CaMgSn<sub>2</sub>P<sub>4</sub>O<sub>16</sub> in C2/m / PBEsol+D3(BJ) (remark: doubtful: it includes the strain energy of another functional's geometry) / E<sub>mix</sub> (ref. CaSnP<sub>2</sub>O<sub>8</sub> and MgSnP<sub>2</sub>O<sub>8</sub>, both C2/m) 18.21 meV per atom